DFT results

O vacancy plus added NH near the interface between amorphous Al$_2$O$_3$ and the amorphous InGa$_3$Zn$_2$O$_8$ beneath it, within non-crystalline Al$_2$O$_3$, 0.7 Å from interface no. 1 | hybrid DFT (HSE06) (remark: one site in one model; a lower structure may be missing; includes a wider rearrangement of the stack; not checked against measurements) | passivation reaction energy (negative if exothermic) exchanging atoms with N$_2$ molecules and H$_2$ molecules, Fermi level at mid-gap of amorphous InGa$_3$Zn$_2$O$_8$: 1.47 eV | passivation reaction energy (negative if exothermic) from NH$_3$, releasing H$_2$, Fermi level at mid-gap of amorphous InGa$_3$Zn$_2$O$_8$: 2.58 eV
an O vacancy with added NH near the interface of amorphous SiO2 on amorphous InGaZnO4 (model 2), 6.6 Å into the amorphous InGaZnO4 from interface 1 | DFT (r2SCAN) (remark: one site in one model; a nearby site is lower; a lower state of another sort isn't counted; a lower structure may be missing; the passivant doesn't stay bonded at the defect; not checked against measurements) | passivation reaction energy (negative if exothermic) exchanging atoms with N$_2$ molecules and H$_2$ molecules, Fermi level at mid-gap of amorphous InGaZnO$_4$: -1.03 eV | passivation reaction energy (negative if exothermic) from NH$_3$, releasing H$_2$, Fermi level at mid-gap of amorphous InGaZnO$_4$: -0.04 eV
O vacancy plus added NH near the interface between amorphous Al$_2$O$_3$ and the amorphous In$_3$GaZn$_2$O$_8$ beneath it, within non-crystalline In$_3$GaZn$_2$O$_8$, 0.4 Å from interface no. 1 | hybrid DFT (HSE06) (remark: one site in one model; a lower structure may be missing; includes a wider rearrangement of the stack; not checked against measurements) | passivation reaction energy (negative if exothermic) exchanging atoms with N$_2$ molecules and H$_2$ molecules, Fermi level at mid-gap of amorphous In$_3$GaZn$_2$O$_8$: 1.05 eV | passivation reaction energy (negative if exothermic) from NH$_3$, releasing H$_2$, Fermi level at mid-gap of amorphous In$_3$GaZn$_2$O$_8$: 2.16 eV
O vacancy plus added NH near the interface between amorphous Al$_2$O$_3$ and the amorphous InGaZnO$_4$ beneath it, within non-crystalline Al$_2$O$_3$, 0.4 Å from interface no. 2 | DFT (r2SCAN) (remark: one site in one model; includes a wider rearrangement of the stack; an unsure charge correction; a lower structure may be missing; not checked against measurements) | passivation reaction energy (negative if exothermic) exchanging atoms with N$_2$ molecules and H$_2$ molecules, Fermi level at mid-gap of amorphous InGaZnO$_4$: 1.21 eV | passivation reaction energy (negative if exothermic) from NH$_3$, releasing H$_2$, Fermi level at mid-gap of amorphous InGaZnO$_4$: 2.20 eV
an O vacancy with added NH near the interface of amorphous HfO2 on amorphous InGaZn4O7, 0.6 Å into the amorphous InGaZn4O7 from interface 1 | hybrid DFT (HSE06) (remark: one site in one model; a nearby site is lower; a lower state of another sort isn't counted; includes a wider rearrangement of the stack; a lower structure may be missing; the passivant doesn't stay bonded at the defect; not checked against measurements) | passivation reaction energy (negative if exothermic) exchanging atoms with N$_2$ molecules and H$_2$ molecules, Fermi level at mid-gap of amorphous InGaZn$_4$O$_7$: 0.76 eV | passivation reaction energy (negative if exothermic) from NH$_3$, releasing H$_2$, Fermi level at mid-gap of amorphous InGaZn$_4$O$_7$: 1.87 eV
O vacancy plus added NH near the interface between amorphous HfO$_2$ and the amorphous In$_2$O$_3$ beneath it, within non-crystalline In$_2$O$_3$, 6.5 Å from interface no. 1 | hybrid DFT (HSE06) (remark: one site in one model; a lower structure may be missing; the passivant doesn't stay bonded at the defect; not checked against measurements) | passivation reaction energy (negative if exothermic) exchanging atoms with N$_2$ molecules and H$_2$ molecules, Fermi level at mid-gap of amorphous In$_2$O$_3$: 0.88 eV | passivation reaction energy (negative if exothermic) from NH$_3$, releasing H$_2$, Fermi level at mid-gap of amorphous In$_2$O$_3$: 1.99 eV
Si dangling bond (backed by two Ge and one O) with added NH2 near the interface of HfO2/SiO2 on Si0.75Ge0.25(001) strained to Si, 0.4 Å into Si$_{0.75}$Ge$_{0.25}$ from interface 4, the lower-side (001) Si$_{0.75}$Ge$_{0.25}$–SiO$_2$ interface | hybrid DFT (HSE06) (remark: one site in one model; the site was built around H, so may be tight; a lower structure may be missing; not checked against measurements) | passivation reaction energy (negative if exothermic) exchanging atoms with N2 molecules and H2 molecules (Fermi level at mid-gap of Si0.75Ge0.25): -2.80 eV | passivation reaction energy (negative if exothermic) from NH3, releasing 1/2 H2 (Fermi level at mid-gap of Si0.75Ge0.25): -1.68 eV
C dangling bond (backed by three Si) with added NH2 near the interface of SiO2 on the polar faces of 4H-SiC, depth 0.9 Å in the 4H-SiC, SiO$_2$ on C-face (000$\bar{1}$), interface 2 | hybrid DFT (HSE06) (remark: one site in one model; the site was built around H, so may be tight; a lower structure may be missing; not checked against measurements) | passivation reaction energy (negative if exothermic) exchanging atoms with N2 molecules and H2 molecules (Fermi level at mid-gap of 4H-SiC): -1.32 eV | passivation reaction energy (negative if exothermic) from NH3, releasing 1/2 H2 (Fermi level at mid-gap of 4H-SiC): -0.21 eV
a regular Si-Si bond with added NH near the interface of nitrided SiO2 on Si(001), 1.2 Å into the Si from interface 1 | HISS (remark: one site in one model; a lower structure may be missing; not checked against measurements) | passivation reaction energy (negative if exothermic) exchanging atoms with N2 molecules and H2 molecules (Fermi level at mid-gap of Si): -1.75 eV | passivation reaction energy (negative if exothermic) from NH3, releasing H2 (Fermi level at mid-gap of Si): -0.53 eV
Si dangling bond (backed by three Si) with added NH2 near the interface of HfO2 on Si(001), top interface HfO$_2$/Si(001), no. 1, 0.6 Å on the Si side | hybrid DFT (HSE06) (remark: one site in one model; the site was built around H, so may be tight; a lower structure may be missing; the passivant also bonds to other atoms; not checked against measurements) | passivation reaction energy (negative if exothermic) exchanging atoms with N2 molecules and H2 molecules (Fermi level at mid-gap of Si): -1.70 eV | ΔE$_{rxn}$ for passivation (NH$_3$ in, 1/2 H$_2$ out, E$_F$ at Si midgap, neg. = exothermic): -0.58 eV